Computed values

Compound & System & Theory & Remark & Isotropic 91Zr hyperfine splitting constant of the atom bearing the most spin density, in the +2 charge state [MHz] \\
\hline
defect complex of an oxygen vacancy and an added hydrogen atom near the a-ZrO2/a-Al2O3 heterointerface & in the amorphous ZrO2, 1.8 Å away from interface 1 & HSE06 & one site in one model; the passivant doesn't stay bonded at the defect; its depth differs with its charge; this method missed its lab check & -41.0 \\